| Crystal | Space group | Functional | Result |
|---|---|---|---|
| ScZrTaB6 | Amm2 | DFT (r2SCAN) | volume 9.7 Å³ per atom |
| Pb₂HgF₆ | P6̄2c, no. 190 | r2SCAN+rVV10 | theoretical band gap 2.93 eV |
| LiMnCrO₄ | Imma, no. 74 | DFT (PBE) | density 4.26 g/cm³; energy above competing phases -22 meV/atom; cohesive energy 5.14 eV/atom |
| CsZn₃ScSe₅ | R3m, no. 160 | DFT (r2SCAN) | magnetic moment 0.00 μB per atom |